According to PBEsol ΔSCF on HSE06 geometries, a Ga atom (bonded to 3 N at 2.00 to 2.01 Å; 0.0 Å from the defect's centre; 0.7 Å into the GaN from the interface) at a Ga dangling bond (backed by three N) (charge 0; spin moment 1 μB; 0.7 Å into the GaN from the interface) in a stack of SiO2-on-GaN heterostructure with (1-100) substrate orientation (remark: atoms' shifts narrowly missed their lab check; one small model of the interface) has an initial-state part of the Ga 2p shift (relative to the same atom without the defect) of 0.19 eV and a final-state (screening) part of the Ga 2p shift (relative to the same atom without the defect) of -0.13 eV.

At the r2SCAN ΔSCF level, H_i in zincblende GaSb (space group F-43m) (charge +1, atom: Ga with 1 H at 1.81 Å and 3 Sb at 2.62 Å, 1.8 Å from the defect) (remark: such values missed their lab check, which had only other elements; one k-point can split like atoms by about 0.3 eV) shows an initial-state part of the Ga 2p shift (relative to the perfect crystal) of 0.58 eV.